Computed values

bixbyite indium oxide, Al_In–Al_In pair, charge +1, spin 1/2, on the In site with 6 O at a mean 2.18 Å and the In site with 6 O at a mean 2.19 Å, about C1 symmetry, nucleus: In with 6 O at 2.11 to 2.32 Å, 2.32 Å from the atom with the most spin | HSE06 | CQ(¹¹⁵In) -158 MHz | EFG asymmetry parameter η 0.64 | local spin population from Voronoi analysis -0.009 electrons | integrated s spin density inside the atomic PAW sphere -0.010 electrons | p-projected spin magnetization within the atom's PAW sphere -0.008 electrons | d-projected spin magnetization within the atom's PAW sphere 0.005 electrons